Simulation summary

Within r2SCAN+rVV10, the added W atom (originally bonded to 4 W) carrying 2 CO on W(110) with an adatom (1.77 nm² cell) (remark: a state may be metastable) is found to have a Bader net atomic charge (NAC) of W of 0.71 e, a net Bader charge of all ligands of -2.36 e, a Δz(W), outward positive of 0.14 Å, a shortest bond length between the W atom and the surface of 2.52 Å and a CN of W to the surface (remaining bonds, excluding ligands) of 4.